Calculated properties

monoclinic (P21/c) ZrO2 with Ni on 6.25% of the cation sites and compensating vacancies on 3.12% of the O sites (stress-free, one quasi-random Zr30Ni2O62 cell) was studied in r²SCAN+rVV10, where its Z*(Ni), mean equals 2.10 e, its Z*(Zr), mean equals 5.25 e and its Z*(O), mean equals -2.61 e.